Calculated properties

Ta5NbN6 (Pmm2) / PET-OMAD-S (machine-learned potential) / polycrystalline shear modulus in the Voigt-Reuss-Hill approximation 199.0 GPa / polycrystalline Young's modulus (Hill) 492.4 GPa / Poisson's ratio (Voigt–Reuss–Hill average) 0.237 / longitudinal wave speed cL in a polycrystal 6.408 km s⁻¹ / aggregate shear-wave velocity VS 3.761 km s⁻¹ / Debye temperature (elastic) 564.4 K
Zr3Co3GeSi2 (P-6, hexagonal) / SevenNet-l3i5 (machine-learned potential) / polycrystalline shear modulus in the Voigt-Reuss-Hill approximation 58.16 GPa / polycrystalline Young's modulus (Hill) 156.2 GPa / single-crystal elastic constant C11 219.8 GPa / single-crystal elastic constant C12 120.8 GPa / single-crystal elastic constant C13 143.2 GPa / single-crystal elastic constant C33 242.4 GPa